amorphous InGaZnO4 (cooled at 270 K/ps), Zn atom (bonded to 4 O; to 5 O without the defect; 3.04 Å from the defect) at an O vacancy holding two H (charge 0; as two H on metals; the missing O was bonded to 1 In, 1 Ga and 2 Zn; nearest metals Ga at 1.9 Å, Zn at 2.1 Å, Zn at 3.1 Å, In at 3.3 Å and In at 3.4 Å) | HSE06 on r2SCAN geometries (remark: such values missed their lab check; a learned potential made the glass; includes a lasting rearrangement of the glass) | C_Q(⁶⁷Zn) 6.3 MHz